Formula & Space group & Theory & Result \\
\hline
CaKAsO₄ & Cmcm, #63 & r²SCAN & incompressibility 72 GPa \\
Ag₂GeTeO₆ & R3, #146 & HSE & theoretical E_gap 2.00 eV \\
MgCr3VS8 & R3m & r²SCAN & site magnetic moment (max.) 2.68 μ_B; magnetic polarization J 0.43 T; energy of the lowest non-ferromagnetic order relative to the ferromagnetic state 14 meV per magnetic atom \\
C4H4N8 & P21/c & r²SCAN & high-frequency dielectric constant ε_∞ (r2SCAN) 2.91 \\